Calculations on an ordered monolayer of the silanetriol C10H7F17O3Si (O-H* + R-Si(OH)3 → O-Si(OH)2R* + H2O, R = 1H,1H,2H,2H-perfluorodecyl) on 4H-polytype SiC(0001) with every topmost Si atom bearing one OH (molecules packed at 3.49 per nm², 2 to a cell) with optB88-vdW on rev-vdW-DF2 geometries (remark: not checked against measurements; on the hexagonally stacked one of this polytype's two terraces; the silanes aren't cross-linked) yield a ΔE_rxn per molecule (vs uncoated surface + gas, negative if favourable) of -1.66 eV.
Calculations on an ordered monolayer of the carboxylic acid C12H22O2 (R-COOH → RCOO* + H*, R = undec-10-enyl, H* on a surface anion) on bare rutile SnO₂(110) (molecules packed at 3.11 per nm², 2 to a cell) with r²SCAN+rVV10 on rev-vdW-DF2 geometries (remark: not checked against measurements; sensitive to the slab's thickness) yield a ΔE_rxn per molecule (vs uncoated surface + gas, negative if favourable) of -3.39 eV.
Calculations on an ordered monolayer of the alcohol C8H18O (R-OH → RO* + H*, R = octyl, H* on a surface anion) on pristine (001) facet of monoclinic-phase ZrO₂ (molecules packed at 2.48 per nm², 2 to a cell) with rev-vdW-DF2 (remark: not checked against measurements; the surface may rebuild to a lower form) yield a ΔE_rxn per molecule (vs uncoated surface + gas, negative if favourable) of -2.53 eV and a reaction energy per unit area relative to the uncoated surface and gas-phase molecules (negative = favorable) of -6.3 eV/nm².
With r²SCAN+rVV10 on rev-vdW-DF2 geometries, we obtain for an ordered monolayer of the thiol C11H25NS (R-SH → RS* + H*, R = 11-aminoundecyl, H* on a surface anion) on pristine (001) facet of monoclinic-phase WO₃ (molecules packed at 3.69 per nm², 2 to a cell) (remark: not checked against measurements; protons moved, so the layer isn't quite the equation's product) a ΔE_rxn per molecule (vs uncoated surface + gas, negative if favourable) of -1.91 eV.
With rev-vdW-DF2, we obtain for an ordered monolayer of the amine C4H11N (R-NH2 → RNH2*, R = butyl) on clean Cu(110) (molecules packed at 3.72 per nm², 1 to a cell) (remark: not checked against measurements; a thicker slab binds a little more weakly) a ΔE_rxn per molecule (vs uncoated surface + gas, negative if favourable) of -1.13 eV and a reaction energy per unit area relative to the uncoated surface and gas-phase molecules (negative = favorable) of -4.2 eV/nm².
With r²SCAN+rVV10 on rev-vdW-DF2 geometries, we obtain for an ordered monolayer of the alcohol C10H5F17O (R-OH → RO* + ½ H2, R = 1H,1H,2H,2H-perfluorodecyl) on clean Ag(111) (molecules packed at 3.47 per nm², 1 to a cell) (remark: not checked against measurements) a ΔE_rxn per molecule (vs uncoated surface + gas, negative if favourable) of -0.75 eV and a work function of the surface without the monolayer of 4.56 eV.
With rev-vdW-DF2, we obtain for an ordered monolayer of the phosphonic acid C6H2F5O3P (R-PO(OH)2 → RPO3H* + ½ H2, R = pentafluorophenyl) on clean Au(111) (molecules packed at 2.75 per nm², 1 to a cell) (remark: not checked against measurements; without the herringbone reconstruction) a ΔE_rxn per molecule (vs uncoated surface + gas, negative if favourable) of -0.63 eV, a reaction energy per unit area relative to the uncoated surface and gas-phase molecules (negative = favorable) of -1.7 eV/nm² and a work function of the surface without the monolayer of 5.48 eV.
With BEEF-vdW on rev-vdW-DF2 geometries, we obtain for an ordered monolayer of the thiol C4H10S (R-SH → RS* + H*, R = butyl, H* on a surface anion) on clean hexagonal La₂O₃(0001) (molecules packed at 4.99 per nm², 2 to a cell) (remark: not checked against measurements; includes a rearrangement of the surface) a ΔE_rxn per molecule (vs uncoated surface + gas, negative if favourable) of -0.60 eV.
With optB88-vdW on rev-vdW-DF2 geometries, we obtain for an ordered monolayer of the aminosilane C10H12F5NSi (O-H* + R-SiMe2(NMe2) → O-SiMe2R* + HNMe2, R = pentafluorophenyl) on α-quartz SiO2(0001) with 9.7 geminal silanols per nm² (1.95 molecules per nm², 2 per cell) (remark: not checked against measurements) a ΔE_rxn per molecule (vs uncoated surface + gas, negative if favourable) of -1.10 eV.
Calculations on an ordered monolayer of the phosphonic acid C12H27O3P (R-PO(OH)2 → RPO3H* + ½ H2, R = dodecyl) on uncoated beta-Mo₂N(001) (molecules packed at 3.69 per nm², 2 to a cell) with rev-vdW-DF2 (remark: not checked against measurements; r2SCAN+rVV10's magnetism here may be an artefact; the uncoated surface has a lower, rebuilt form; protons moved, so the layer isn't quite the equation's product) yield a ΔE_rxn per molecule (vs uncoated surface + gas, negative if favourable) of -4.07 eV and a reaction energy per unit area relative to the uncoated surface and gas-phase molecules (negative = favorable) of -15.0 eV/nm².
With BEEF-vdW on rev-vdW-DF2 geometries, we obtain for an ordered monolayer of the phosphonic acid C11H25O4P (R-PO(OH)2 → RPO3H* + H*, R = 11-hydroxyundecyl, H* on a surface anion) on bare GaN(10-10) (4.06 molecules per nm², 2 per cell) (remark: not checked against measurements; protons moved, so the layer isn't quite the equation's product) a ΔE_rxn per molecule (vs uncoated surface + gas, negative if favourable) of -4.68 eV.
With BEEF-vdW on rev-vdW-DF2 geometries, we obtain for an ordered monolayer of the sulfonic acid C10H5F17O3S (R-SO3H → RSO3* + H*, R = 1H,1H,2H,2H-perfluorodecyl, H* on a surface anion) on bare α-Al2O3(1-102) (2.05 molecules per nm², 1 per cell) (remark: not checked against measurements) a ΔE_rxn per molecule (vs uncoated surface + gas, negative if favourable) of -3.67 eV.
Calculations on an ordered monolayer of the carboxylic acid C8H8O2 (R-COOH → RCOO* + ½ H2, R = benzyl) on clean Rh(111) (molecules packed at 4.02 per nm², 2 to a cell) with r²SCAN+rVV10 on rev-vdW-DF2 geometries (remark: not checked against measurements) yield a ΔE_rxn per molecule (vs uncoated surface + gas, negative if favourable) of -1.62 eV and a work function of the surface without the monolayer of 5.24 eV.
With BEEF-vdW on rev-vdW-DF2 geometries, we obtain for an ordered monolayer of the carboxylic acid C9H18O2 (R-COOH → RCOO* + H*, R = octyl, H* on a surface anion) on bare (100) surface of MgO (molecules packed at 3.25 per nm², 2 to a cell) (remark: not checked against measurements) a ΔE_rxn per molecule (vs uncoated surface + gas, negative if favourable) of -1.69 eV.
With rev-vdW-DF2, we obtain for an ordered monolayer of the carboxylic acid C7HF5O2 (R-COOH → RCOO* + ½ H2, R = pentafluorophenyl) on bare Pt(111) (3.75 molecules per nm², 2 per cell) (remark: not checked against measurements) a ΔE_rxn per molecule (vs uncoated surface + gas, negative if favourable) of -0.73 eV, a reaction energy per unit area relative to the uncoated surface and gas-phase molecules (negative = favorable) of -2.7 eV/nm² and a work function of the surface without the monolayer of 5.99 eV.
Calculations on an ordered monolayer of the phosphonic acid C8H19O3P (R-PO(OH)2 → RPO3* + H2, R = octyl) on clean Ir(111) (molecules packed at 3.93 per nm², 1 to a cell) with rev-vdW-DF2 (remark: not checked against measurements; a thicker slab probably binds a little more strongly) yield a ΔE_rxn per molecule (vs uncoated surface + gas, negative if favourable) of -1.45 eV and a reaction energy per unit area relative to the uncoated surface and gas-phase molecules (negative = favorable) of -5.7 eV/nm².
Calculations on an ordered monolayer of the phosphonic acid C6H6F9O3P (R-PO(OH)2 → RPO3H* + ½ H2, R = 1H,1H,2H,2H-perfluorohexyl) on clean Al(111) (molecules packed at 2.42 per nm², 1 to a cell) with BEEF-vdW on rev-vdW-DF2 geometries (remark: not checked against measurements; a thicker slab binds a little more weakly) yield a ΔE_rxn per molecule (vs uncoated surface + gas, negative if favourable) of -2.71 eV.
Calculations on an ordered monolayer of the carboxylic acid C8H8O2 (R-COOH → RCOO* + ½ H2, R = benzyl) on clean Ru(0001) (molecules packed at 4.54 per nm², 2 to a cell) with BEEF-vdW on rev-vdW-DF2 geometries (remark: not checked against measurements) yield a ΔE_rxn per molecule (vs uncoated surface + gas, negative if favourable) of -0.99 eV and a work function of the surface without the monolayer of 5.23 eV.
With BEEF-vdW on rev-vdW-DF2 geometries, we obtain for an ordered monolayer of the thiol C12H23F3S (R-SH → RS* + H*, R = 12,12,12-trifluorododecyl, H* on a surface anion) on bare AlN(10-10) (2.59 molecules per nm², 2 per cell) (remark: not checked against measurements) a ΔE_rxn per molecule (vs uncoated surface + gas, negative if favourable) of -3.63 eV.
Calculations on an ordered monolayer of the alkene C6H12 (C-H* + R-CH=CH2 → C-CH2CH2R*, R = butyl) on diamond(111), with one H on each top C atom (3.65 molecules per nm², 1 per cell) with r²SCAN+rVV10 on rev-vdW-DF2 geometries (remark: not checked against measurements) yield a ΔE_rxn per molecule (vs uncoated surface + gas, negative if favourable) of -0.66 eV.
With rev-vdW-DF2, we obtain for an ordered monolayer of the alcohol C18H38O (R-OH → RO* + H*, R = octadecyl, H* on a surface anion) on bare tetragonal SrTiO3(001), TiO2-ended (3.3 molecules per nm², 1 per cell) (remark: not checked against measurements) a ΔE_rxn per molecule (vs uncoated surface + gas, negative if favourable) of -2.89 eV and a reaction energy per unit area relative to the uncoated surface and gas-phase molecules (negative = favorable) of -9.6 eV/nm².
With BEEF-vdW on rev-vdW-DF2 geometries, we obtain for an ordered monolayer of the carboxylic acid C13H23F3O2 (R-COOH → RCOO* + H*, R = 12,12,12-trifluorododecyl, H* on a surface anion) on unpassivated (101̄0) face of wurtzite ZnO (molecules packed at 2.98 per nm², 1 to a cell) (remark: not checked against measurements) a ΔE_rxn per molecule (vs uncoated surface + gas, negative if favourable) of -3.06 eV.
Calculations on an ordered monolayer of the sulfonic acid C6H6O3S (R-SO3H → RSO3* + H*, R = phenyl, H* on a surface anion) on bare rutile GeO₂(110) (molecules packed at 2.8 per nm², 1 to a cell) with rev-vdW-DF2 (remark: not checked against measurements; sensitive to the slab's thickness) yield a ΔE_rxn per molecule (vs uncoated surface + gas, negative if favourable) of -2.55 eV and a reaction energy per unit area relative to the uncoated surface and gas-phase molecules (negative = favorable) of -7.1 eV/nm².
Calculations on an ordered monolayer of the carboxylic acid C13H10O2 (R-COOH → RCOO* + ½ H2, R = biphenyl-4-yl) on bare (110) surface of RuAl (molecules packed at 3.99 per nm², 2 to a cell) with rev-vdW-DF2 (remark: not checked against measurements; r2SCAN+rVV10's magnetism here may be an artefact) yield a ΔE_rxn per molecule (vs uncoated surface + gas, negative if favourable) of -1.98 eV, a reaction energy per unit area relative to the uncoated surface and gas-phase molecules (negative = favorable) of -7.9 eV/nm² and a work function of the surface without the monolayer of 4.94 eV.